First-principles data

[DFT (r2SCAN)] ScRh2Pt (P4/mmm), Ag substituting for Rh, 6.25% Ag: density of states within about 0.4 eV of the Fermi level = 0.815 states/eV per atom
[hybrid DFT (HSE06)] triclinic Ba9In4N (P-1): density of states within about 0.4 eV of the Fermi level = 0.873 states/eV per atom
[DFT (r2SCAN)] monoclinic Y5SiTe5 (C2/m): density of states within about 0.4 eV of the Fermi level = 0.245 states/eV per atom
[DFT (r2SCAN)] rhombohedral LaTiO3 (R-3c), fluorine on the oxygen site, 1 in every 18 substituted: density of states within about 0.4 eV of the Fermi level = 0.562 states/eV per atom
[DFT-PBEsol] tetragonal TaPd5Zn4 (P4/mmm), neutral missing zinc atom (site 1 of 2), calculated in a cell of 40 atoms: density of states within about 0.4 eV of the Fermi level = 0.340 states/eV per atom
[DFT (r2SCAN)] trigonal MoN (P3m1), antimony on the molybdenum site, 1 in every 18 substituted: density of states within about 0.4 eV of the Fermi level = 0.524 states/eV per atom
[revTPSS] tetragonal HfZr4N5 (I4/mmm): density of states within about 0.4 eV of the Fermi level = 0.319 states/eV per atom
[optB88-vdW] monoclinic NbWS2Se2 (Cm), neutral interstitial copper, calculated in a cell of 24 atoms: density of states within about 0.4 eV of the Fermi level = 0.385 states/eV per atom